Computed values

Compound	Space group	Case	Functional	Calculated band gap E_g [eV]
Hg1 S4 Se1 Zn4(010) surface	Imm2, No. 44	d_slab = 7.8 Å	HSE	2.44